compound & symmetry & case & functional & remark & E$_f$ [eV per atom] \\
\hline
Sc$_4$TaCd$_5$ & P4/mmm & - & r²SCAN & - & -0.14 \\
TiCrN & P4/nmm & - & r²SCAN & - & -1.18 \\
Rb2HfClBr5 & I4mm & - & r²SCAN & - & -2.05 \\
Ba2MnB2O6 & C2/m & spins ferromagnetic & vdW-DF-cx & doubtful: it includes the strain energy of another functional's geometry & -2.74 \\
LaScCu2Ni2 & P-3m1 & - & HSE & doubtful: it includes the strain energy of another functional's geometry & -0.27 \\
LaPdPtGe$_2$ & I$\bar{4}$m2 & - & r2SCAN+SOC & - & -0.91 \\
InB$_3$N$_2$P$_2$ & Pm & - & HSE & doubtful: it includes the strain energy of another functional's geometry & -0.15 \\
Mn$_2$Cr$_3$AlS$_8$ & R$\bar{3}$m & - & PET-OMat-S (machine-learned potential) & - & -0.78 \\